Simulation summary

r²SCAN + transition-state theory with a kT/h prefactor predicts that a near-interface dangling-bond defect on a Si atom bonded to three O atoms, in SiO2 on (001) silicon (model 3) (3.6 Å into the amorphous SiO2 from interface 2, total charge 0, reaction: Si-H + NH3 → Si-NH2 + H2) (remark: one path at one site in one model; the reactants have a lower arrangement; not checked against measurements) has a log10 of the zero-point-energy-corrected forward reaction frequency in Hz (s⁻¹) at 125 °C of -2.4 and a log10 of the zero-point-energy-corrected forward reaction frequency in Hz (s⁻¹) at 400 °C of 4.1. r²SCAN+rVV10 + transition-state theory with a kT/h prefactor predicts that a near-interface O dangling bond back-bonded to two Hf for amorphous HfO2 on monolayer MoS2 (1.2 Å into the amorphous HfO2 from interface 1, total charge 0, reaction: O-H + H′2 → O-H′ + HH′) (remark: one path at one site in one model; not checked against measurements) has a log10 of the zero-point-energy-corrected forward reaction frequency in Hz (s⁻¹) at 125 °C of -0.5, a log10 of the zero-point-energy-corrected forward reaction frequency in Hz (s⁻¹) at 400 °C of 5.2, a decadic logarithm of the ZPVE-corrected rate constant of the reverse reaction in s⁻¹ at 125 °C of -0.5 and a decadic logarithm of the ZPVE-corrected rate constant of the reverse reaction in s⁻¹ at 400 °C of 5.2.